crystal	case	method	remark	d(C–H) at the transition state for the bond being cleaved [Å]	rigid-slab imaginary frequency at the first-order saddle point, given as a positive number [cm^-1]	net adsorbate charge at the transition state from Bader analysis [e]	ZPE correction to Ea,fwd [eV]
the reaction Ru(acac)3* → Ru(CH3C(O)CHC(CH2)O)(acac)2* + H* on Ru(10-11)	acac: acetylacetonate	rev-vdW-DF2	the barrier may be far too high, as the path may not begin at the reactant's lowest pose	1.46	844	-1.72	-0.09